Formula & Space group & System & Method & Remark & Result \\
\hline
orthorhombic LaTaO4 & - & Pt_Ta defect, 1 of 4 replaced & HSE06 & - & ΔE_sub 10.31 eV \\
YMn4Si2 & Cmmm & (100) surface, 9.6 Å film & r2SCAN & - & average nearest-neighbor distance 2.367 Å; extent of the slab's atomic coordinates along the surface normal 7.984 Å; minimum atomic pair distance r_min 2.173 Å \\
Mn6ZnGeN2 & P4/mmm & - & r2SCAN & - & lattice parameter a 3.998 Å; lattice parameter c 7.932 Å \\
CsK2CdF5 & Immm & neutral Va_F defect (next to 2 Cd), 36-atom supercell, referenced to the pure elements & r2SCAN+rVV10 & doubtful: it includes the strain energy of another functional's geometry & ΔEf 5.59 eV \\
Nb2Sn3(001) slab & Cmce & 10.6 Å slab & HISS & doubtful: it includes the strain energy of another functional's geometry & surface energy γ 1.55 J/m2 \\
NaCd4P3 & R-3m & (11-20) surface, 4.3 Å film & r2SCAN & - & average nearest-neighbor distance 2.564 Å; extent of the slab's atomic coordinates along the surface normal 4.980 Å; minimum atomic pair distance r_min 2.468 Å \\
Ta2W2MoS10 & Cm & - & N12 & doubtful: it includes the strain energy of another functional's geometry & E_f -0.91 eV atom⁻¹ \\
Yb2CdS4 & I4_1/amd & Bi_Cd defect, 1 of 4 replaced & PBEsol & doubtful & electronic density of states near the Fermi level (within about 0.4 eV) 3.586 states/eV per atom \\
K2MnGeF6 & R-3 & Ag_Ge defect, 1 of 4 replaced & HSE06 & doubtful: the run may have ended in a false, metastable or unconverged electronic or spin state & theoretical largest spacing between adjacent energy levels near the Fermi level 3.738 eV \\
CsInBr2 & C2/c & - & PBEsol & - & CBM effective mass 0.57 mₑ \\
Al3GaS2Se4 & P1 & - & r2SCAN & - & average nearest-neighbor distance around Al (CN = 4) 2.368 Å \\
BaMgCuSe3 & Cmcm & - & PBEsol & - & electronic density of states near the Fermi level (within about 0.4 eV) 0.606 states/eV per atom \\